With GGA-PBEsol, we obtain for Cu diffusion along the Al(111)/N-terminated TiN(111) coincidence interface (matched at 13:12 surface cells, rotated by 16.1°, TiN strained by -1.7% and -1.7%) (remark: the same calculation in r2SCAN missed its lab check; an idealized interface; the clean interface may be only metastable) an energy of the substitutional Cu above the most stable state of Cu there of 0.00 eV, an energy of the pair of substitutional Cu and a vacancy on Al sites above the most stable state of Cu there of 0.67 eV and an energy of the Cu interstitial or interstitialcy above the most stable state of Cu there of 0.75 eV.
With GGA-PBEsol, we obtain for Cu diffusion along the coincidence interface of Rh(111) with N-terminated TiN(111) (matched at 16:13 surface cells, rotated by 13.9°, TiN strained by -0.4% and -0.4%) (remark: the same calculation in r2SCAN missed its lab check; an idealized interface) an energy of the substitutional Cu above the most stable state of Cu there of 0.00 eV and an energy of the pair of substitutional Cu and a vacancy on Rh sites above the most stable state of Cu there of 0.74 eV.
Calculations on Cu diffusion along the Σ13 (510)[001] symmetric tilt grain boundary in fcc Al with GGA-PBEsol (remark: the same calculation in r2SCAN missed its lab check) yield an energy of the substitutional Cu above the most stable state of Cu there of 0.00 eV, an energy of the pair of substitutional Cu and a vacancy on Al sites above the most stable state of Cu there of 0.22 eV and an energy of the Cu interstitial or interstitialcy above the most stable state of Cu there of 0.10 eV.